Calculated properties

GeSb<sub>2</sub>S<sub>2</sub>Te<sub>2</sub> (R3m), neutral vacant Sb site (next to 6 Te), 28 atoms per supercell; DFT-LDA (remark: doubtful); net spin magnetisation per cell 0.001 Bohr magnetons; maximum local spin moment 0.000 Bohr magnetons
Sn<sub>3</sub>S<sub>2</sub> (P2<sub>1</sub>/m), isolated sheet, thickness 1 layer; rev-vdW-DF2 (remark: doubtful: the k-mesh, or the interpolation on it, may be too coarse); N(E) within ~0.2 eV of E<sub>F</sub> 0.234 states/eV per atom
Zr3CN (R3c); DFT-LDA; N(E) within ~0.4 eV of E<sub>F</sub> 0.613 states/eV per atom
HfZrCu (I4mm), (100) surface, 9.5 Å film; DFT (PBEsol); N(E) within ~0.2 eV of E<sub>F</sub> 0.970 states/eV per atom
zinc-blende CdS (F-43m); HSE06 hybrid DFT; calculated electronic band gap 2.08 eV [experiment: band gap 2.5 eV (β, zincblende)]
(001)-oriented B20 nickel monosilicide surface, 11.3 Å thick layer; AM05; N(E) within ~0.2 eV of E<sub>F</sub> 0.359 states/eV per atom
tetrataenite (NiFe), (110) facet, 10.7 Å thick layer; DFT (PBE) (remark: doubtful); N(E) within ~0.2 eV of E<sub>F</sub> 0.972 states/eV per atom; degree of spin polarisation around E<sub>F</sub> -50.77 %
molybdenum trioxide-II, isolated sheet, 3 monolayers; vdW-DF-C09; m<sub>e</sub>* 0.66 m_e
Co6Pd (C2/m); MACE-MPA-0 (machine-learned potential); lowest Γ-point phonon frequency excluding acoustic modes (imaginary reported as negative) 129.6 cm⁻¹
InAlN2 (P3m1), O substituting for N (next to 3 Al and 1 In), 1 in 18; MACE-MPA-0 (machine-learned potential); substitution energy E<sub>sub</sub> -2.56 eV
(100)-oriented Hg<sub>2</sub>ZnTeS<sub>2</sub> surface (Imm2), 4.3 Å thick layer; r2SCAN meta-GGA; EA 3.76 eV
Sr<sub>3</sub>HfTi<sub>2</sub>O<sub>9</sub> (P-3m1); DFT (PBE); heat of formation -3.23 eV per atom
SnGeSi14 (Cm), neutral Si vacancy (site 10 of 10), 32-atom cell; DFT (PBEsol); average nearest-neighbor outward relaxation at the defect site -0.345 Å; largest displacement magnitude among host-lattice atoms 1.084 Å
Ge5STe4 (Cm); HSE06 hybrid DFT; calculated electronic band gap 0.88 eV
HfPt2S6 (P-31m), sheet, 2 layers; SevenNet-0+D3(BJ) (machine-learned potential); cleavage energy E<sub>cl</sub> 0.54 J m-2
(010)-oriented SrCaCd<sub>4</sub>Sb<sub>4</sub> surface (C2/m), 4.7 Å thick layer; r2SCAN meta-GGA; valence band maximum below the vacuum level 4.70 eV
rock-salt sodium bromide; PBE+D3(BJ); mean high-frequency relative permittivity 2.919; orientationally averaged refractive index in the long-wavelength limit 1.708; refractive index difference n<sub>e</sub> − n<sub>o</sub> 0.000 [experiment: electronic permittivity 2.59, refractive index 1.641 (NaCl type, at 589 nm, 291 K)]
RuRhAl<sub>2</sub> (P4/mmm), Au replacing Rh, doped with 25% gold; r2SCAN meta-GGA; lattice parameter a 4.201 Å; lattice parameter c 3.044 Å; average bond length at the dopant site (8 nearest neighbors) 2.665 Å; ΔV<sub>atom</sub>/V<sub>atom</sub> 1.780 %
RuNiAl<sub>2</sub> (P4/mmm); DFT (PBE); heat of formation -0.68 eV per atom
Ga<sub>4</sub>TeSe<sub>2</sub>S (P3m1), neutral Ga self-interstitial, pure-element reservoirs, 48-atom supercell; PET-OMAD-S+D3(BJ) (machine-learned potential); E<sub>form</sub> 1.34 eV
Cd4Se3S (P-43m), neutral Se vacancy, 32-atom cell, from the pure elements; r2SCAN meta-GGA (remark: doubtful: it includes the strain energy of another functional's geometry); E<sub>form</sub> 3.26 eV
HfOS (hafnium oxysulfide) (P2<sub>1</sub>3), (001) facet, 11.3 Å thick layer; PBE0@PBE; calculated electronic band gap 4.02 eV
NbC (niobium carbide) (P6<sub>3</sub>/mmc); AM05; N(E) within ~0.4 eV of E<sub>F</sub> 0.486 states/eV per atom
BiSbAs<sub>2</sub>O<sub>10</sub> (P-1); HSE06 hybrid DFT; calculated electronic band gap 2.48 eV